With ωB97M-V without VV10//ωB97X-D3(BJ), we obtain for gaseous InCl3(thf) (name: trichloro(tetrahydrofuran)indium) (remark: not checked against measurements) a static isotropic electronic polarizability α_iso of 18.7 Å3.

Calculations on a Fe_Hf center in monoclinic HfO2 in P21/c, No. 14 (ground-state configuration in each charge state) with hybrid DFT (HSE06) (remark: the spin is unsure; the supercell may bias an open shell's anisotropy; not checked against measurements) yield an ε(0/-1) − E_VBM at ΔV/V = -1.5% (hydrostatic) of 0.748 eV, an ε(0/-1) − E_VBM at ΔV/V = +1.5% (hydrostatic) of 0.700 eV, a Fermi level above EV at which the stable charge state changes between 0 and -1, with -2% biaxial strain in the (001) plane of 0.926 eV, a Fermi level above EV at which the stable charge state changes between 0 and -1, with +2% biaxial strain in the (001) plane of 0.612 eV, a defect level E(0/-1) − Ev, uniaxially stressed along [100] to -1% strain of 0.760 eV and a defect level E(0/-1) − Ev, uniaxially stressed along [100] to +1% strain of 0.673 eV.